Simulation summary

| formula | space group | case | functional | remark | result | measured |
|---|---|---|---|---|---|---|
| La2Mo2O9 | P1 | - | r2SCAN+rVV10 | - | E_form -2.9 eV/atom | - |
| Y4AgSe3 | R-3m | - | DFT-r2SCAN | - | net magnetic moment μ 0.0 μB/atom | - |
| Sc8FeCu2 | C2/m | - | r2SCAN+rVV10 | - | V/N 20 Å³ per atom | - |
| cubic Co3O4 | - | - | r2SCAN+rVV10 | - | largest atomic magnetic moment 2.33 Bohr magnetons; spontaneous magnetization 0.00 T; E(lowest non-FM order) − E(FM) -21.9 meV per magnetic atom | ordered moment = 3.25 μB (for Co, 4.2 K, Co2+ site) |
| Ruddlesden-Popper Eu2TiO4 | - | - | DFT-r2SCAN | - | largest atomic magnetic moment 6.57 Bohr magnetons; spontaneous magnetization 1.74 T; abs(P(E_F)) 86 %; E(lowest non-FM order) − E(FM) 6 meV per magnetic atom | - |
| alpha-MnS | Fm-3m | start: HSE06 | DFT (HSE06) | - | E_g (HSE06 starting point for G₀W₀) 2.83 eV | - |
| Bi2NiO6(110) slab | P42/mnm | - | r2SCAN+U | - | energy change upon CO adsorption on a metal or metalloid ion -0.43 eV | - |
| CaTlBi2(211) slab | P4/mmm | - | r2SCAN+rVV10 | perhaps lowered by a distortion | γ_surf 0.5 J/m2 | - |
| Sr2Sn | Pnma | start: HSE06 | GW (G0W0@HSE06) | - | calculated E_gap 0.8 eV | - |
| Sm3Ir | Pnma | - | DFT-r2SCAN | 4f moments left out | largest atomic magnetic moment 0.04 Bohr magnetons; spontaneous magnetization 0.03 T; abs(P(E_F)) 5 % | - |
| Ni3Pt4 | R3 | - | DFT-PBEsol | - | V/N 13 Å³ per atom | - |
| Fe3GaAl2 | P4/mmm | - | DFT-r2SCAN | - | E_form -0.2 eV/atom | - |
| HfGeSe | P4/nmm | - | DFT-r2SCAN | - | surface energy γ of the lowest-energy face in its most stable termination 0.27 J/m2; Φ (lowest-energy face, lowest-energy termination) 4.69 eV | - |
| Ti3GeN2 | P63/mmc | - | DFT-r2SCAN | - | compression modulus 210 GPa | - |
| Nb2S(001) slab | C2/m | - | DFT-r2SCAN | on (001), next to Nb | ΔE‡_diss(N2*, r²SCAN) 2.49 eV; kinetic barrier to dissociative adsorption of N2 gas with the r2SCAN meta-GGA 1.79 eV; DFT-r2SCAN energy of side-by-side N2 dissociation products -1.85 eV; N2 dissociation TS energy (r2SCAN) 1.794 eV | - |
| CdZr(AsO4)2 | I-4m2 | - | DFT-r2SCAN | - | compression modulus 158 GPa | - |